{"formula": "centrosymmetric orthorhombic (Pbcn) HfO2 with Ba dopants on 3.12% and Nb dopants on 6.25% of the metal sites", "case": "stress-free, one quasi-random Hf29Nb2BaO64 cell", "xc": "GGA-PBEsol", "remark": "not checked against measurements", "energy relative to the polar Pca21 phase [meV per formula unit]": 42.1}
{"formula": "P42/nmc tetragonal Hf0.75Zr0.25O2, Mg on 6.25% of cation sites, compensating O vacancies on 3.12% of O sites", "case": "stress-free, one quasi-random Hf23Zr7Mg2O62 cell", "xc": "LDA", "remark": "the same calculation in r2SCAN+rVV10 missed its lab check; the tetragonal cell is distorted, and is tetragonal only on average", "energy relative to the polar Pca21 phase [meV per formula unit]": -4.5}
{"formula": "antipolar orthorhombic (Pbca) Hf0.5Zr0.5O2 with Ba on 3.12% of the cation sites and W on 3.12% of the cation sites", "case": "stress-free, one quasi-random Hf15Zr15BaWO64 cell", "xc": "GGA-PBEsol", "remark": "not checked against measurements", "energy relative to the polar Pca21 phase [meV per formula unit]": -16.8}
{"formula": "Hf0.5Zr0.5O2 in the antipolar Pbca structure, dual-substituted on the cation sublattice with 9.38% Sc and 9.38% V", "case": "stress-free, one quasi-random Hf13Zr13Sc3V3O64 cell", "xc": "HSE06 on r2SCAN+rVV10 geometries", "remark": "not checked against measurements", "energy relative to the polar Pca21 phase [meV per formula unit]": 34.5}
{"formula": "Y,Gd-codoped t-HfO2 (P42/nmc) with 6.25% Y and 6.25% Gd on the cation sublattice and 3.12% of O sites vacant for charge compensation", "case": "stress-free, one quasi-random Hf28Y2Gd2O62 cell", "xc": "r²SCAN", "remark": "the same calculation in r2SCAN+rVV10 missed its lab check; the tetragonal cell is distorted, and is tetragonal only on average", "energy relative to the polar Pca21 phase [meV per formula unit]": -9.2}
{"formula": "non-polar orthorhombic (Pbcn) Hf0.5Zr0.5O2 with Zn on 6.25% of the cation sites and W on 6.25% of the cation sites", "case": "stress-free, one quasi-random Hf14Zr14Zn2W2O64 cell", "xc": "HSE06 on r2SCAN+rVV10 geometries", "remark": "not checked against measurements", "energy relative to the polar Pca21 phase [meV per formula unit]": -5.7}
{"formula": "tetragonal (P42/nmc) ZrO2 with Mg on 6.25% of the cation sites and Nb on 12.5% of the cation sites", "case": "stress-free, one quasi-random Zr26Nb4Mg2O64 cell", "xc": "LDA", "remark": "the same calculation in r2SCAN+rVV10 missed its lab check", "energy relative to the polar Pca21 phase [meV per formula unit]": 11.1}
{"formula": "Zn/Mo co-substituted ZrO2 (monoclinic, P21/c) with cation fractions of 6.25% and 6.25%, respectively", "case": "stress-free, one quasi-random Zr28Zn2Mo2O64 cell", "xc": "GGA-PBEsol", "remark": "not checked against measurements", "energy relative to the polar Pca21 phase [meV per formula unit]": -44.5}
{"formula": "monoclinic (P21/c) HfO2 with La on 6.25% of the cation sites, compensating vacancies on 1.56% of the O sites and uncompensated vacancies on 1.56% of the O sites", "case": "stress-free, one quasi-random Hf30La2O62 cell", "xc": "r²SCAN", "remark": "not checked against measurements", "energy relative to the polar Pca21 phase [meV per formula unit]": -33.1}
{"formula": "P42/nmc tetragonal Hf0.75Zr0.25O2, Al on 6.25% of cation sites, compensating O vacancies on 1.56% of O sites", "case": "stress-free, one quasi-random Hf23Zr7Al2O63 cell", "xc": "HSE06 on r2SCAN+rVV10 geometries", "remark": "the same calculation in r2SCAN+rVV10 missed its lab check; the tetragonal cell is distorted, and is tetragonal only on average", "energy relative to the polar Pca21 phase [meV per formula unit]": 21.0}
{"formula": "monoclinic (P21/c) HfO2 with Y on 3.12% of the cation sites and P on 3.12% of the cation sites", "case": "stress-free, one quasi-random Hf30YPO64 cell", "xc": "GGA-PBEsol", "remark": "not checked against measurements", "energy relative to the polar Pca21 phase [meV per formula unit]": -54.5}
{"formula": "antipolar orthorhombic Pbca Hf0.5Zr0.5O2 with a holmium cation fraction of 6.25% and a compensating oxygen-vacancy concentration of 1.56% of O sites", "case": "stress-free, one quasi-random Hf15Zr15Ho2O63 cell", "xc": "r²SCAN", "remark": "not checked against measurements", "energy relative to the polar Pca21 phase [meV per formula unit]": -9.4}